Computed values

| Compound | Space group | Theory | Remark | E_f [eV per atom] |
|---|---|---|---|---|
| tetragonal SrMnRhGe2 | I-4m2, no. 119 | r2SCAN meta-GGA | doubtful: it includes the strain energy of another functional's geometry | -0.62 |
| rhombohedral CoRh2SeS3 | R-3m, no. 166 | SevenNet-0 (machine-learned potential) | - | -0.42 |
| hexagonal Ba3ZrRu2O9 | P63/mmc, no. 194 | SevenNet-l3i5 (machine-learned potential) | - | -2.27 |
| monoclinic Zn3Al2Si3N8 | Pm, no. 6 | PET-MAD-S 1.6 (machine-learned potential) | - | -0.81 |
| tetragonal Fr2AsOF5 | I4mm, no. 107 | r2SCAN meta-GGA | - | -2.52 |
| EuSeS | Cm | PET-OMat-S (machine-learned potential) | - | -1.34 |
| Ta2Ni3 | P4/nmm | OFR2 | doubtful: it includes the strain energy of another functional's geometry | -0.30 |
| monoclinic ordered Cs1.5K0.5LiSb | Pm, no. 6 | DFT (PBEsol) | - | -0.47 |
| tetragonal SrLa2Ag | P4mm, no. 99 | r2SCAN+D3(BJ)-ATM+SOC | - | -0.08 |
| orthorhombic MoSSe | Pnnm, no. 58 | rVV10 | - | -0.78 |
| monoclinic Ag7AuAl2Sb | Cm, no. 8 | DFT-LDA | doubtful: it includes the strain energy of another functional's geometry | -0.06 |
| rhombohedral Sc2BiSe | R3m, no. 160 | r2SCAN meta-GGA | - | -1.25 |
| orthorhombic Ir2CoNiRh2Al8 | Imm2, no. 44 | MACE-MPA-0 (machine-learned potential) | - | -0.79 |
| MgPt2Al | I4/mmm | vdW-DF-cx | doubtful: it includes the strain energy of another functional's geometry | -0.90 |
| tetragonal GaBSi4P2 | I-4, no. 82 | r2SCAN meta-GGA | - | -0.08 |
| monoclinic ScNi8P2 | C2/m, no. 12 | DFT (PBEsol) | - | -0.56 |